* NaSr9Fe5Mo5O30 in I-4: r²SCAN+U net spin moment 0.00 Bohr magnetons per atom